compound; symmetry; system; method; remark; result
perovskite SrTiO3 with 1 Sr replaced by La and 1 O by N in a supercell of 8 formula units; -; relaxed to zero stress, lowest-energy configuration sampled, SG P1; r2SCAN+rVV10; not checked against measurements; "share of O in the valence band edge 0.55; share of N in the valence band edge 0.34; share of Ti in the valence band edge 0.07; share of Ti in the conduction band edge 0.93"
NiAl; Pm-3m; step along [011] on the Al-ended (100) surface, unreconstructed, one layer high, from the vicinal (6 -1 1) surface with terraces 12.2 Å wide, third lowest-energy edge termination in PBEsol at midway chemical potentials, whose least coordinated atom is Al with 4 neighbours, with 1 more Al atom per period than the crystal and its terraces would have, mean over the Ni atoms with 13 neighbours within 2.98 Å; PBEsol; -; "outward displacement from the bulk site (normal to the vicinal surface) 0.07 Å; mean change in its bond lengths from the bulk 0.3 %; centre of its occupied d states (relative to the Fermi level) -2.40 eV"
the reaction Al(CH3CH(CH2)CH3)* + H* → Al* + CH3CH(CH3)CH3* on Al/Rh-terminated RhAl(110); -; -; harmonic transition-state theory on r2SCAN+rVV10//rev-vdW-DF2; the same calculation in rev-vdW-DF2 missed its lab check on barriers; "log10 of the forward rate constant in s⁻¹ (200 °C, per site at unit coverages) -6.1; log10 of the forward rate constant in s⁻¹ (300 °C, per site at unit coverages) -2.8; log10 of the forward rate constant in s⁻¹ (400 °C, per site at unit coverages) -0.4; log10 of the backward rate constant in s⁻¹ (300 °C, per site at unit coverages) 2.9"
short-circuited Al(111)/wurtzite Al0.67Sc0.33N(0001)/Al(111) capacitor; -; 16 cation layers thick, ordered alloy with zigzag minority-cation chains, fcc Al strained to match the film, abrupt interfaces, single domain, layers numbered from the interface the polarization points away from; r2SCAN+rVV10; "not checked against measurements; an electrode reconstructed"; "density of states at the Fermi level in cation plane 13 0.00019 per eV per cation; density of states at the Fermi level in cation plane 14 0.0012 per eV per cation; density of states at the Fermi level in cation plane 15 0.0083 per eV per cation; density of states at the Fermi level in cation plane 16 0.068 per eV per cation"
isolated system of one neutral cesium atom and one neutral lead atom; -; most stable electronic state found, E = 0 for the dissociated atoms; scalar-relativistic r2SCAN; not checked against measurements; "interaction energy (0.4 Å apart) 9432.0 eV; interaction energy (0.45 Å apart) 6640.6 eV; interaction energy (0.5 Å apart) 4836.0 eV; interaction energy (0.6 Å apart) 2704.6 eV; interaction energy (0.7 Å apart) 1580.7 eV; interaction energy (0.8 Å apart) 974.7 eV"
intermediate in the gas-phase formation of HfHF3 and Al(CH3)2F from HfF4 and AlH(CH3)2 via ligand exchange; -; spin multiplicity 1, containing both the breaking and the forming bonds; PBE0-D3(BJ)//ωB97X-D3(BJ); not checked against measurements; enthalpy at 298 K relative to the separated reactants -119.4 kJ/mol
the aqueous cleavage of the Si-N bond of Si(NHSiH3)(OH)2-NHSiH3 (a cluster model of silicon nitride) by acid hydrolysis with H3O⁺; -; 3 further explicit waters, etchant at 1 mol/L, associative path; r2SCAN-D4/SMD//B3LYP-D4; this method missed its lab check; "Gibbs energy of the reactant complex relative to the separated reactants (25 °C) 18.5 kJ/mol; Gibbs energy of the first transition state relative to the separated reactants (Si-O forms, 25 °C) 43.9 kJ/mol; Gibbs energy of the first intermediate relative to the separated reactants (adduct, 25 °C) 29.2 kJ/mol; Gibbs energy of the second intermediate relative to the separated reactants (adduct, 25 °C) 37.4 kJ/mol; Gibbs energy of the third intermediate relative to the separated reactants (adduct, 25 °C) -5.8 kJ/mol; Gibbs energy of the product complex relative to the separated reactants (25 °C) -31.0 kJ/mol"
amorphous form of Ti35Al15N50; -; nspin = 1, connectivity from covalent radii with 0.45 Å tolerance on their sum; r2SCAN; a learned potential made the glass; "mean number of Al neighbours of Al 0.70; mean number of N neighbours of Al 3.93; mean number of Ti neighbours of Al 4.00; mean number of Al neighbours of N 1.18; mean number of Ti neighbours of N 3.52; mean number of Al neighbours of Ti 1.71"
tetragonal P42/nmc Hf0.75Zr0.25O2 with Ba substituting 3.12% of the cation sites and charge-compensating vacancies on 1.56% of the O sites; -; zero stress, one Hf23Zr8BaO63 special quasirandom structure (SQS); r2SCAN+rVV10; the tetragonal cell is distorted, and is tetragonal only on average; "mean Bader charge of Ba 1.54 e; mean Bader charge of Hf 2.73 e; mean Bader charge of Zr 2.70 e; mean Bader charge of O -1.36 e"
gas-phase ion-pair formation e⁻ + BCl2(Me-amd) → BCl(Me-amd)⁺ + Cl⁻ + e⁻; -; Me-amd: N,N'-dimethylacetamidinato; r2SCAN-D4//ωB97X-D3(BJ); not checked against measurements; thermochemical threshold energy at 0 K 6.32 eV
isolated system of one neutral ruthenium atom and one neutral lanthanum atom; -; lowest electronic state found, classical scattering, repulsive part of the potential, Ru projectile on a stationary La target, lab-frame energy; scalar-relativistic r2SCAN; not checked against measurements; "nuclear stopping cross section (at 173 eV) 415 eV Å²; nuclear stopping cross section (at 518 eV) 857 eV Å²; nuclear stopping cross section (at 1728 eV) 1660 eV Å²; nuclear stopping cross section (at 5183 eV) 2720 eV Å²"
α-quartz SiO2; P3_221, trigonal; B-on-Si substitution next to the O vacancy (BSi–VO), charge 0, spin 1/2, about C1 symmetry, nucleus: O with 2 Si at 1.61 to 1.62 Å, 1.62 Å from the atom with the most spin, the higher in isotropic coupling's size of 2 such; PBEsol on HSE06 geometries; -; "isotropic ¹⁷O hyperfine coupling a -93.9 MHz; axial ¹⁷O hyperfine coupling b (A∥ = a + 2b) -7.99 MHz; quadrupole coupling eQVzz/h of ¹⁷O -5.22 MHz; net spin on the atom (in its Voronoi cell) 0.060 electrons"